Compound, Space group, Functional, Spontaneous electric polarisation (P_s) [μC/cm²]
MnH₃AsO₆, No. 173, "r²SCAN+rVV10, at 0 K, by one route", 42.4
SbAsO₃, No. 33, "r²SCAN+rVV10, at 0 K, by one route", 65.3
TlCl₃, No. 139, "r²SCAN+rVV10, at 0 K, by one route", 0.0
KNbSeBr4, C2, "r²SCAN+rVV10, at 0 K, by one route", 36.7
PbAlF₅, No. 11, "r²SCAN, at 0 K, by one route", 0.0
Li₂ZrTeO₆, No. 146, "r²SCAN, at 0 K, by one route", 32.3
NbReO6, I4, "r²SCAN+rVV10, at 0 K, by one route", 65.7
Ge2BrCl3, P21/m, "optB86b-vdW, at 0 K, by one route", 0.0
rhombohedral CsPbF₃, -, "r²SCAN, at 0 K, by one route", 2.3
BiGaO₃, No. 99, "r²SCAN, at 0 K, by one route", 152.3
Li₂Si₂O₅, No. 37, "r²SCAN, at 0 K, by one route", 11.1
WO₃, No. 157, "r²SCAN+U, at 0 K, by one route", 48.0